We ran r²SCAN+rVV10 on Co substituting for Pt in Pt3NiSe8 [R-3m] (1 in 12) and found that its substitution energy is 0.4 eV.

We ran r²SCAN+SOC on a substitutional Lu impurity at the Sc site (Lu$_\text{Sc}$) (next to 8 Mg and 6 Sc) in CaMg$_{5}$Sc$_{4}$ [P4/mmm, No. 123] (1/16 substitution) and found that its substitution energy is 0.0 eV.

When a substitutional Zn impurity at the Fe site (Zn$_\text{Fe}$) in Rh2O3(II)-type ferric oxide (1/16 substitution) is calculated with HSE06 (remark: doubtful: it includes the strain energy of another functional's geometry), the substitution energy is 2.1 eV.

We ran r²SCAN+SOC on a substitutional Pd impurity at the Cu site (Pd$_\text{Cu}$) in Ca$_{4}$Cu [Pm-3m, No. 221] (1/8 substitution) (remark: doubtful) and found that its substitution energy is -1.6 eV.

We ran r²SCAN on C substituting for N (site 7 of 8) in InGa7N8 [Pm] (1 in 16) and found that its substitution energy is 3.5 eV.

When a substitutional Ge impurity at the Al site (Ge$_\text{Al}$) in SrAl$_{2}$S$_{4}$ (strontium thioaluminate) [Cccm, No. 66] (1/12 substitution) is calculated with r²SCAN, the substitution energy is 3.4 eV.

When Hf substituting for Ti in TiV5W2 [I4/mmm] (1 in 4) is calculated with rev-vdW-DF2 (remark: doubtful: it includes the strain energy of another functional's geometry), the substitution energy is 0.5 eV.

We ran PET-OMat-S (machine-learned potential) on a substitutional Fe impurity at the Ge site (Fe$_\text{Ge}$) in chalcopyrite zinc germanium arsenide (1/8 substitution) and found that its substitution energy is 1.3 eV.

We ran HSE06 on a substitutional Au impurity at the Ni site (Au$_\text{Ni}$) (next to 4 Cu, 1 Sb and 3 Sn) in Ni$_{6}$Cu$_{3}$Sn$_{2}$Sb [P-3m1, No. 164] (1/24 substitution) and found that its substitution energy is 0.7 eV.

When a substitutional Nb impurity at the Pd site (Nb$_\text{Pd}$) in PdSe$_{2}$ (palladium diselenide) [Pa-3, No. 205] (1/8 substitution) is calculated with HSE06 (remark: doubtful: it includes the strain energy of another functional's geometry), the substitution energy is -0.8 eV.

When a substitutional As impurity at the Pd site (As$_\text{Pd}$) in A15 V$_{3}$Pd (1/8 substitution) is calculated with r²SCAN+SOC, the substitution energy is -1.7 eV.

We ran PET-OMat-S+D3(BJ) (machine-learned potential) on a substitutional Ga impurity at the Sn site (Ga$_\text{Sn}$) (site 1 of 2) in HfSn$_{2}$PtSe$_{8}$ [P3m1, No. 156] (1/6 substitution) and found that its substitution energy is 0.5 eV.

When Ag substituting for Ru in Ru3Pt [P63/mmc] (1 in 18) is calculated with HSE06, the substitution energy is 1.4 eV.

We ran vdW-DF2 on a substitutional Hg impurity at the Al site (Hg$_\text{Al}$) in 3R-silver aluminate (1/7 substitution) (remark: doubtful: it includes the strain energy of another functional's geometry) and found that its substitution energy is 10.0 eV.

When a substitutional I impurity at the S site (I$_\text{S}$) (site 6 of 7) in Ta$_{3}$WS$_{7}$Se [Cm, No. 8] (1/21 substitution) is calculated with BEEF-vdW, the substitution energy is 0.6 eV.

When a substitutional In impurity at the Sn site (In$_\text{Sn}$) (site 1 of 2) in Pd$_{12}$AgSn$_{3}$ [P4/mmm, No. 123] (1/6 substitution) is calculated with optPBE-vdW (remark: doubtful: it includes the strain energy of another functional's geometry), the substitution energy is 0.2 eV.

We ran r²SCAN on a substitutional Nb impurity at the vanadium site (Nb$_\text{V}$) (4-fold site) in Sc$_{2}$VO$_{5}$ [I-4, No. 82] (1/5 substitution) (remark: doubtful) and found that its substitution energy is -0.6 eV.

We ran r²SCAN on Cl substituting for P (site 2 of 2) in Y6P3TeSe2 [P-1] (1 in 9) and found that its substitution energy is 1.0 eV.

We ran r²SCAN+D3(BJ)-ATM+SOC on Te substituting for At in Ca2AgO6At [R3] (1 in 4) (remark: doubtful: it includes the strain energy of another functional's geometry) and found that its substitution energy is -4.1 eV.

We ran AM05 on a substitutional Ru impurity at the Ti site (Ru$_\text{Ti}$) in ilmenite-type magnesium titanate (1/14 substitution) (remark: doubtful: it includes the strain energy of another functional's geometry) and found that its substitution energy is 7.6 eV.

We ran PBEsol on a substitutional Ga impurity at the Co site (Ga$_\text{Co}$) in Ni2In-type MnCoGe (1/12 substitution) and found that its substitution energy is 1.4 eV.

We ran r²SCAN+rVV10 on a substitutional Ag impurity at the Mg site (Ag$_\text{Mg}$) in Mg$_{2}$Sn$_{2}$P$_{3}$As [C2, No. 5] (1/12 substitution) and found that its substitution energy is 2.4 eV.

When a substitutional Mo impurity at the Zr site (Mo$_\text{Zr}$) in Sc$_{2}$ZrS$_{3}$ [P6$_{3}$/mmc, No. 194] (1/6 substitution) is calculated with r²SCAN, the substitution energy is 3.0 eV.

When a substitutional Bi impurity at the Ca site (Bi$_\text{Ca}$) in KCaCl$_{3}$ (potassium calcium chloride) [Cmcm, No. 63] (1/6 substitution) is calculated with SOGGA11 (remark: doubtful: it includes the strain energy of another functional's geometry), the substitution energy is 5.5 eV.

We ran r²SCAN on a substitutional Ga impurity at the Zn site (Ga$_\text{Zn}$) in La$_{13}$Zn$_{2}$ [P-1, No. 2] (1/4 substitution) and found that its substitution energy is -0.6 eV.

When a substitutional Au impurity at the In site (Au$_\text{In}$) (site 2 of 2) in 3R-indium monoselenide (1/14 substitution) is calculated with PET-OMat-S (machine-learned potential) (remark: doubtful: it includes the strain energy of another functional's geometry), the substitution energy is 1.8 eV.

When a substitutional Sn impurity at the Bi site (Sn$_\text{Bi}$) in NaMnBi [P4/nmm, No. 129] (1/8 substitution) is calculated with PBEsol, the substitution energy is 0.5 eV.

When a substitutional In impurity at the Ir site (In$_\text{Ir}$) (8-fold site) in Ti$_{2}$FeIr$_{2}$PdAl$_{2}$ [P-4m2, No. 115] (1/8 substitution) is calculated with PBEsol, the substitution energy is 3.2 eV.

When a substitutional Ta impurity at the Nb site (Ta$_\text{Nb}$) in TiNbAl$_{2}$ [P4/mmm, No. 123] (1/8 substitution) is calculated with r²SCAN, the substitution energy is 0.2 eV.

We ran r²SCAN on a substitutional Sb impurity at the Te site (Sb$_\text{Te}$) (site 2 of 4) in a sheet of TaMoTe$_{4}$ (1/24 substitution) and found that its substitution energy is 1.0 eV.

We ran PBEsol on a substitutional Ba impurity at the Sr site (Ba$_\text{Sr}$) in SrMg$_{11}$Pt [C2/m, No. 12] (1/4 substitution) and found that its substitution energy is 0.0 eV.

When a substitutional As impurity at the Si site (As$_\text{Si}$) in high-pressure clinoenstatite (magnesium metasilicate) [C2/c, No. 15] (1/8 substitution) is calculated with HSE06, the substitution energy is 6.6 eV.